Computed values

Task: estimate the vdW-DF-cx result for tetragonal TaTi5Fe2 (P-4m2).
Answer: DOS within ~0.2 eV of E_F 1.430 states/eV per atom

Q: What does DFT-HSE06 give for AuCuO (P21/m) (+0.5% biaxial strain in the (100) plane)?
A: The calculated minimum direct band gap is 1.502 eV.